Task: estimate the r2SCAN meta-GGA result for HfZrTiN3 in C2/m, no. 12 ((001)-plane biaxial strain: +1%).
Answer: lattice constant a 12.12 Å, lattice constant b 3.127 Å, lattice constant c 7.499 Å, density 8.868 g/cm³, mean distance to the nearest neighbour 2.191 Å and shortest distance from Zr to its first shell of neighbours 2.251 Å